| formula | system | functional | remark | IR intensity per cell with the field normal to the surface [km/mol] |
|---|---|---|---|---|
| amorphous SiO₂ with a surface OH density of 4.1 nm⁻² | band of the C-C stretch of CH3 bonded to C (mixed with the N-C stretch of CH3 bonded to N; the higher in wavenumber of 2 such; 2 modes per cell) at the reacting site before the step O-H* + (O)2Hf(NEtMe)2* → (O)3Hf(NEtMe)* + HNEtMe (earlier: Hf(NEtMe)4 binds at O-H and loses NEtMe as HNEtMe, then the grafted group loses NEtMe as HNEtMe to another O-H), 1.5 nm² supercell | r²SCAN+rVV10 | not checked against measurements; one small patch, and a learned potential made the glass | 10 |